With BEEF-vdW, we obtain for orthorhombic Zr2Ru3PdSi2Ge in No. 38 an enthalpy of formation of -0.66 eV atom⁻¹. With DFT (PBEsol), we obtain for tetragonal Hf2TaTiCr8 in No. 115 an enthalpy of formation of -0.12 eV atom⁻¹. With RPA@r2SCAN, we obtain for tetragonal Ti7As in No. 139 an enthalpy of formation of -0.20 eV atom⁻¹. With revTPSS, we obtain for orthorhombic PdPtTe4 in No. 29 (remark: doubtful: it includes the strain energy of another functional's geometry) an enthalpy of formation of -0.25 eV atom⁻¹.